Simulation summary

Task: estimate the r²SCAN result for ZrAl2Si in I4/mmm.
Answer: Debye temperature from elastic constants 564.9 K

Task: estimate the HSE06 result for hexagonal SrCdOTe in P6₃mc.
Answer: Debye temperature from elastic constants 219.3 K

Task: estimate the PBEsol result for CsLuInF7 in Amm2.
Answer: Debye temperature from elastic constants 319.9 K

Q: What does PBEsol give for orthorhombic PtSi₂ in Pnnm?
A: The Debye temperature from elastic constants is 377.8 K.

Task: estimate the PBEsol result for orthorhombic Sc₂AlP in Cmcm.
Answer: Debye temperature from elastic constants 485.1 K

Q: What does PBEsol give for trigonal Mg₂GeO₄ (magnesium orthogermanate) in P-3m1?
A: The Debye temperature from elastic constants is 590.7 K.

Task: estimate the PET-OMat-S (machine-learned potential) result for rhombohedral SrNbO₂ in R-3m.
Answer: Debye temperature from elastic constants 403.2 K

Q: What does PBEsol give for rhombohedral Ti₂CAs in R3m?
A: The Debye temperature from elastic constants is 518.8 K.

Task: estimate the SevenNet-0 (machine-learned potential) result for AlB2P2As in Imm2.
Answer: Debye temperature from elastic constants 471.0 K

Task: estimate the LDA result for Cs8AsPI2 in C2/m.
Answer: Debye temperature from elastic constants 85.36 K

Task: estimate the HSE06 result for tetragonal Ca₂H₂BrI in P4mm.
Answer: Debye temperature from elastic constants 187.6 K

Task: estimate the PBEsol result for tetragonal AgCuAl₂Se₄ in I-42m.
Answer: Debye temperature from elastic constants 251.1 K

Q: What does PBEsol give for orthorhombic InSc₂Al₂N₅ in Imm2?
A: The Debye temperature from elastic constants is 548.9 K.

Q: What does PBEsol give for monoclinic Li₂SiO₃ (dilithium metasilicate) in Cc?
A: The Debye temperature from elastic constants is 654.9 K.

Task: estimate the PBEsol result for Sr2SnTe3 in Immm.
Answer: Debye temperature from elastic constants 202.4 K

Task: estimate the LDA result for rhombohedral TlVF₆ in R-3m.
Answer: Debye temperature from elastic constants 203.8 K

Q: What does PBEsol give for Sr2CaSe3 in P-3m1?
A: The Debye temperature from elastic constants is 284.6 K.

Q: What does SevenNet-0 (machine-learned potential) give for monoclinic Mg₂RuInGa₂ in C2/m?
A: The Debye temperature from elastic constants is 222.0 K.

Task: estimate the PBEsol result for trigonal Ca₃S₂Se in P-3m1.
Answer: Debye temperature from elastic constants 409.7 K

Task: estimate the rev-vdW-DF2 result for rhombohedral BaPdCuGa in R3m.
Answer: Debye temperature from elastic constants 203.8 K

Task: estimate the PBEsol result for Mg5S3SeTe in Imm2.
Answer: Debye temperature from elastic constants 267.7 K

Q: What does PBEsol give for orthorhombic Rb₄AuBr₃ in Cmmm?
A: The Debye temperature from elastic constants is 122.8 K and the direction-averaged hole mass m_h (harmonic mean) is 3.682 m0.

Task: estimate the PBEsol result for orthorhombic Al₅Sb₃O₃ in Pmm2.
Answer: Debye temperature from elastic constants 283.3 K

Task: estimate the MACE-MPA-0 (machine-learned potential) result for monoclinic Sr₃LaO₄ in C2/m.
Answer: Debye temperature from elastic constants 366.6 K